{"compound": "YAl3O6", "space_group": "C2/c", "system": "(001) surface, 10.2 Å film", "method": "DFT-LDA", "valence band maximum below the vacuum level [eV]": 6.45}